DFT results

When SiO2 (quartz, P3121) is measured, the cohesive energy is 1851 kJ/mol (0 K). When SiO2 (γ-tridymite (orthorhombic)) is measured, the density is 2.26 g/cm³ (293 K).
Q: What does r2SCAN+rVV10 give for SiO₂ (space group No. 140)?
A: The calculated density is 2.70 g/cm^3, the formation energy with respect to competing phases is 445 meV atom⁻¹ and the crystal binding energy relative to isolated atoms is 6.12 eV/atom.

Task: estimate the vdW-DF-cx result for Na₂ZrN₂ (space group No. 164).
Answer: cell volume per atom 17 A^3/atom